Relaxed structures from a DFT study of SiH(NMe2)3 adsorbed on bare GaN(10-10)

They can include metastable forms and reference structures, such as a clean host or a free molecule. Learned potentials proposed many of the starting structures, and made any amorphous part.

A slab (C6Ga48H19N51Si), relaxed in r2SCAN+rVV10 with the first 48 atoms held:
125
Lattice="10.8451 0 0 -4.9375 9.0948 0 0 0 30" pbc="T T F"
N 8.517 0.959 5
N 0.464 2.475 5
N 3.256 3.991 5
N 6.048 5.507 5
N -2.005 7.022 5
N 0.787 8.538 5
Ga 1.319 0.9 5.248
Ga 4.111 2.416 5.248
Ga 6.903 3.932 5.249
Ga -1.15 5.448 5.248
Ga 1.642 6.963 5.248
Ga 4.434 8.479 5.248
Ga 6.825 0.746 5.797
Ga -1.228 2.262 5.797
Ga 1.564 3.777 5.797
Ga 4.356 5.293 5.797
Ga -3.697 6.809 5.797
Ga -0.904 8.325 5.797
N 3.105 0.939 5.881
N 5.897 2.455 5.882
N -2.155 3.97 5.882
N 0.637 5.486 5.881
N 3.429 7.002 5.881
N -4.624 8.518 5.881
N 7.118 0.207 7.729
N -0.935 1.723 7.729
N 1.857 3.238 7.729
N 4.649 4.754 7.729
N -3.404 6.27 7.729
N -0.612 7.786 7.729
Ga -0.011 0.02 7.779
Ga 2.781 1.536 7.779
Ga 5.574 3.052 7.779
Ga -2.48 4.567 7.779
Ga 0.313 6.083 7.779
Ga 3.105 7.599 7.779
N 1.699 0.199 8.649
Ga 8.215 1.515 8.622
N 4.491 1.715 8.649
Ga 0.163 3.03 8.622
N 7.283 3.232 8.65
Ga 2.955 4.546 8.622
N -0.769 4.747 8.649
Ga 5.747 6.062 8.622
N 2.023 6.262 8.649
Ga -2.306 7.577 8.622
N 4.815 7.778 8.649
Ga 0.486 9.093 8.622
Ga 1.391 0.766 10.503
N 8.53 0.967 10.484
Ga 4.184 2.282 10.503
N 0.472 2.48 10.485
Ga 6.98 3.793 10.505
N 3.247 3.987 10.485
Ga -1.069 5.298 10.505
N 6.034 5.5 10.485
Ga 1.724 6.814 10.505
N -2.006 7.016 10.475
Ga 4.509 8.339 10.504
N 0.793 8.536 10.475
Ga 6.815 0.782 11.331
Ga 7.124 6.838 11.331
Ga -0.922 8.358 11.328
N 3.091 0.965 11.394
Ga -1.222 2.304 11.373
N 5.883 2.482 11.4
Ga 1.549 3.805 11.403
N 8.672 3.993 11.398
Ga 4.318 5.312 11.374
N 0.624 5.509 11.383
N 3.419 7.029 11.397
N -4.639 8.545 11.4
N 7.138 0.186 13.227
N 7.448 6.241 13.227
N -0.598 7.76 13.215
Ga 2.791 1.519 13.302
N -0.907 1.718 13.27
Ga 5.591 3.034 13.313
N 1.865 3.223 13.273
Ga -2.444 4.539 13.317
N 4.638 4.728 13.27
Ga 0.337 6.039 13.293
Ga 3.109 7.554 13.317
Ga 5.902 9.09 13.313
Ga 5.349 0.135 13.83
Ga 8.139 1.669 13.841
Ga 5.659 6.21 13.841
Ga -2.38 7.714 13.83
N 1.702 0.192 14.122
N 4.496 1.709 14.122
Ga 0.118 3.155 14.079
Ga 2.875 4.652 14.079
N -0.774 4.773 14.117
N 2.003 6.281 14.117
N 7.282 3.241 14.15
N 4.807 7.785 14.15
H 0.5 0.653 15.999
H 4.764 2.969 15.996
H 9.708 1.319 16.163
H 2.754 1.589 16.156
N 0.406 2.768 16.21
N 3.042 4.199 16.21
H 5.097 4.705 16.164
C -0.106 1.399 16.517
H -1.494 3.647 16.475
C 4.469 3.883 16.516
H 3.338 6.271 16.476
H -0.169 4.76 16.697
H 1.685 5.766 16.7
Si 2.118 2.758 16.755
C -0.49 3.74 16.892
C 2.715 5.479 16.894
H -0.103 1.225 17.599
H 4.613 3.783 17.598
H -0.521 3.526 17.965
H 2.912 5.389 17.966
H 3.219 0.74 18.246
N 2.218 2.575 18.455
C 2.857 1.404 19.03
H 1.25 4.354 19.036
C 1.728 3.481 19.474
H 2.154 0.841 19.659
H 3.711 1.69 19.658
H 0.994 2.985 20.123
H 2.548 3.833 20.116

A slab (C6Ga48H19N51Si), relaxed in r2SCAN+rVV10 with the first 48 atoms held:
125
Lattice="10.8451 0 0 -4.9375 9.0948 0 0 0 30" pbc="T T F"
N 8.517 0.959 5
N 0.464 2.475 5
N 3.256 3.991 5
N 6.048 5.507 5
N -2.005 7.022 5
N 0.787 8.538 5
Ga 1.319 0.9 5.248
Ga 4.111 2.416 5.248
Ga 6.903 3.932 5.249
Ga -1.15 5.448 5.248
Ga 1.642 6.963 5.248
Ga 4.434 8.479 5.248
Ga 6.825 0.746 5.797
Ga -1.228 2.262 5.797
Ga 1.564 3.777 5.797
Ga 4.356 5.293 5.797
Ga -3.697 6.809 5.797
Ga -0.904 8.325 5.797
N 3.105 0.939 5.881
N 5.897 2.455 5.882
N -2.155 3.97 5.882
N 0.637 5.486 5.881
N 3.429 7.002 5.881
N -4.624 8.518 5.881
N 7.118 0.207 7.729
N -0.935 1.723 7.729
N 1.857 3.238 7.729
N 4.649 4.754 7.729
N -3.404 6.27 7.729
N -0.612 7.786 7.729
Ga -0.011 0.02 7.779
Ga 2.781 1.536 7.779
Ga 5.574 3.052 7.779
Ga -2.48 4.567 7.779
Ga 0.313 6.083 7.779
Ga 3.105 7.599 7.779
N 1.699 0.199 8.649
Ga 8.215 1.515 8.622
N 4.491 1.715 8.649
Ga 0.163 3.03 8.622
N 7.283 3.232 8.65
Ga 2.955 4.546 8.622
N -0.769 4.747 8.649
Ga 5.747 6.062 8.622
N 2.023 6.262 8.649
Ga -2.306 7.577 8.622
N 4.815 7.778 8.649
Ga 0.486 9.093 8.622
Ga 1.397 0.758 10.505
N 8.522 0.968 10.483
Ga 4.187 2.275 10.511
N 0.465 2.47 10.47
Ga 6.985 3.792 10.509
N 3.243 3.986 10.483
Ga -1.079 5.313 10.49
N 6.054 5.505 10.473
Ga 1.716 6.819 10.505
N -2.002 7.024 10.472
Ga 4.511 8.344 10.503
N 0.78 8.531 10.486
Ga 6.81 0.777 11.338
Ga 4.337 5.321 11.329
Ga -3.708 6.856 11.348
N 3.09 0.969 11.402
Ga -1.216 2.288 11.379
N 5.89 2.483 11.404
Ga 1.533 3.779 11.38
N -2.145 3.999 11.414
N 0.606 5.494 11.404
N 3.414 7.026 11.388
Ga -0.941 8.356 11.371
N 6.201 8.551 11.394
N 7.13 0.185 13.244
N -0.914 1.738 13.248
N 1.831 3.212 13.248
N 4.666 4.722 13.23
N 7.448 6.239 13.188
N -0.61 7.754 13.25
Ga 0.022 0.007 13.326
Ga 2.773 1.487 13.333
Ga 5.597 3.02 13.333
Ga 8.352 4.537 13.272
Ga 0.357 6.082 13.258
Ga 3.13 7.574 13.311
Ga 5.332 0.147 13.846
Ga 2.879 4.657 13.845
Ga 5.665 6.218 13.813
Ga 8.153 1.655 13.866
N 1.704 0.171 14.134
N 4.484 1.722 14.128
N 7.299 3.24 14.146
N 2.034 6.243 14.077
Ga -2.374 7.632 14.07
N 4.813 7.789 14.122
Ga 0.166 3.024 14.222
N -0.774 4.813 14.262
H 7.05 5.368 15.836
Si -1.011 5.226 15.943
N -2.156 6.732 15.91
H 1.113 7.294 15.999
N 0.33 2.679 16.067
H 2.275 1.782 16.169
H 6.611 7.085 16.193
H -0.155 0.597 16.271
H 9.317 1.728 16.302
H 2.219 3.555 16.338
C 7.342 6.286 16.358
H -0.86 8.333 16.454
C -0.476 1.599 16.596
C 1.688 2.62 16.573
H -1.871 4.259 16.644
C -1.763 7.843 16.815
H -2.563 8.586 16.823
N 0.253 5.661 17.01
C 1.157 6.792 16.963
H 2.197 6.461 17.072
H 7.36 6.047 17.426
H -0.464 1.616 17.697
H 1.684 2.532 17.668
H -1.58 7.476 17.828
H 0.941 7.506 17.771
H -0.269 4.073 18.285
C 0.322 4.988 18.296
H 1.358 4.718 18.529
H -0.042 5.637 19.107

The free adsorbate (C6H19N3Si), relaxed in r2SCAN+rVV10:
29
C6H19N3Si
Si 0.255 -0.463 -0.441
H 0.94 -1.46 -1.309
C -1.927 0.666 -1.748
N -1.42 -0.186 -0.692
C -2.451 -1.038 -0.135
H -2.39 0.076 -2.552
H -1.122 1.257 -2.181
H -2.694 1.352 -1.365
H -2.033 -1.693 0.627
H -2.918 -1.665 -0.908
H -3.249 -0.438 0.323
C 0.588 2.287 -0.259
N 1.029 1.025 -0.817
C 2.384 1.079 -1.319
H -0.433 2.2 0.115
H 0.603 3.078 -1.02
H 1.23 2.618 0.57
H 2.475 1.83 -2.114
H 2.674 0.114 -1.734
H 3.108 1.344 -0.534
C -0.192 -0.485 2.295
N 0.395 -1.127 1.138
C 1.359 -2.147 1.485
H -0.921 0.265 1.985
H 0.566 0.01 2.919
H -0.712 -1.215 2.929
H 0.888 -2.947 2.072
H 1.78 -2.593 0.584
H 2.188 -1.745 2.085
